r2SCAN + SOC run on C12H12N2O5SZn (P-1) finished: VB spin splitting = 0.00 meV, linear-in-k valence-band spin-splitting parameter = 0.00 eV Å, conduction-band spin splitting Δc = 0.00 meV, linear spin-splitting coefficient of the conduction band = 0.00 eV Å
DFT (r2SCAN) run on S6Sc5Y (C2/m) finished: C11 = 176 GPa, C12 = 56.1 GPa, C13 = 80.6 GPa, C22 = 178 GPa, C23 = 80.4 GPa, C33 = 152 GPa
DFT (r2SCAN) run on Ba2GdPaO6 (C2/m) finished: electric field gradient Vzz at Ba = -8.05 ×10²¹ V/m², EFG asymmetry parameter η at the Ba site = 0.60, absolute value of the nuclear quadrupole coupling constant of barium = 45.9 MHz, highest Ba NQR frequency = 24.3 MHz, electric field gradient Vzz at Gd = -4.49 ×10²¹ V/m², EFG asymmetry parameter η at the Gd site = 0.35
DFT (r2SCAN) run on Mg2MnRh5B2 (P4/mbm) finished: bulk elastic modulus = 181 GPa
DFT (r2SCAN) run on Ba3C4Co (C2/m) finished: fractional change in magnetic moment per fractional change in volume = 0.91, bulk modulus B = 39.7 GPa
hybrid DFT (HSE06) run on AgCO3Rb (Ibca) finished: calculated band gap = 3.87 eV
DFT (r2SCAN) run on Y2MnN3 (Immm) finished: hole effective mass along [010] = 0.76 m_0, hole effective mass along [100] = 0.83 m_0, mh* (∥ c) = 0.88 m_0
DFT (r2SCAN) run on Ag3F10Rb4 (I4/mmm) finished: Js = 0.026 T, spin polarization at the Fermi level = -10 %
r2SCAN+rVV10 run on AuBa2BrO2 (R-3m) finished: conduction-band effective mass = 0.70 m_0
DFT (r2SCAN) run on Mg2Pt3Sc3 (P63/mcm) finished: electric field gradient Vzz at Sc = 2.56 ×10²¹ V/m², EFG asymmetry parameter η at the Sc site = 0.76, absolute value of the nuclear quadrupole coupling constant of scandium = 13.6 MHz, highest Sc NQR frequency = 2.74 MHz, electric field gradient Vzz at Mg = 0.07 ×10²¹ V/m², EFG asymmetry parameter η at the Mg site = 0.00
r2SCAN+rVV10 run on InP2Se6Tl (P-1) finished: bulk elastic modulus = 22 GPa
hybrid DFT (HSE06) run on BiCl8Na2Sn (P2/m) finished: calculated band gap = 1.02 eV
r2SCAN+U run on CsF6FeIn (C2) finished: hole effective mass along [100] = 45 m_0
DFT (r2SCAN) run on BaGe2IrSn (I4mm) finished: density of electronic states at εF = 0.33 per eV per atom
r2SCAN+rVV10 shifted to the HSE06 gap run on C11H11Br2N2Sb (P21/m) finished: n∞ = 1.94, electronic part of the relative permittivity (εel) = 3.78, n at 589 nm = 2.04, long-wavelength birefringence = 0.484, Δn at 589 nm = 0.588, Abbe number = 12
DFT (r2SCAN) run on Bi4Pd2Rh (C2/m) finished: imaginary part of the interband dielectric function at 0.5 eV = 75, imaginary part of the interband dielectric function at 0.75 eV = 78, imaginary part of the interband dielectric function at 1 eV = 58, imaginary part of the interband dielectric function at 1.25 eV = 37, imaginary part of the interband dielectric function at 1.5 eV = 30, imaginary part of the interband dielectric function at 2 eV = 19